A neutral Mn vacancy in Mn2Pd9Ag (P4/mmm) (48-atom cell, from the pure elements) was studied in BEEF-vdW (remark: doubtful: it includes the strain energy of another functional's geometry), where its defect formation enthalpy ΔH_f equals 1.99 eV.
A Ga_As center (8-fold site) in NbAs2 (C2/m, monoclinic) (1/24 substitution) was studied in BEEF-vdW (remark: doubtful: it includes the strain energy of another functional's geometry), where its substitutional energy equals 1.42 eV.